Computed values

compound & system & method & remark & specific resistance added to the clean boundary's [fΩ m²] & specific resistance [fΩ m²] & mean electron reflection probability [%] & Landauer conductance per area [×10¹⁵ S/m²] \\
\hline
P at the Σ3(110) twist GB in bcc Mo & Mo-site substitution, solute areal density 4.75 nm⁻² & r2SCAN + Landauer transport & this method missed its lab check on pure metals' clean boundaries; the solute changed the boundary's structure; may not be converged & 0.191 & 0.951 & 52.4 & 0.5508 \\
interstitial B at the (112)[1-10] symmetric tilt grain boundary in C11b MoSi2 & solute coverage 2.44 atoms/nm² & PBEsol + Landauer transport & the same calculation in r2SCAN missed its lab check on pure metals' clean boundaries; may not be converged; sensitive to the cell, as the crystal has few channels & -3.2 & 10.5 & 60.2 & 0.05749 \\
Zn at the symmetric tilt GB in hcp Ru with boundary plane (10-12) and tilt axis [1-210] & Ru-site substitution, solute areal density 5.84 nm⁻² & LAK + Landauer transport & the same calculation in r2SCAN missed its lab check on pure metals' clean boundaries; may not be converged & 0.179 & 0.729 & 56.0 & 0.7685 \\
Ag impurity in a Σ3 [1-10](112) symmetric tilt boundary of FCC Cu & Cu-site substitution, solute areal density 1.6 nm⁻² & PBEsol + Landauer transport & the same calculation in r2SCAN missed its lab check on pure metals' clean boundaries; may not be converged & 0.020 & 0.124 & 12.3 & 0.9895 \\
Zn substituting for Al at the Σ3 (112)[1-10] symmetric tilt grain boundary in CsCl-type RuAl & 2.29 solute atoms per nm² & r2SCAN + Landauer transport & this method missed its lab check on pure metals' clean boundaries; may not be converged & 0.039 & 0.694 & 48.7 & 0.7019 \\
nitrogen at the (001) twist boundary (Σ5) of fcc rhodium & interstitial site, solute coverage 1.38 atoms/nm² & LAK + Landauer transport & the same calculation in r2SCAN missed its lab check on pure metals' clean boundaries; may not be converged & 0.036 & 0.411 & 49.7 & 1.209 \\
B at the Σ7 (321)[-111] symmetric tilt grain boundary in fcc Ir & interstitial, 3.62 solute atoms per nm² & LAK + Landauer transport & the same calculation in r2SCAN missed its lab check on pure metals' clean boundaries; may not be converged & -0.15 & 0.666 & 56.8 & 0.8526 \\
Ti substituting for Co at the Σ11 (113)[1-10] symmetric tilt grain boundary in fluorite CoSi2 & 2.13 solute atoms per nm² & LAK + Landauer transport & the same calculation in r2SCAN missed its lab check on pure metals' clean boundaries; the solute changed the boundary's structure; may not be converged & 0.26 & 2.32 & 64.8 & 0.2797 \\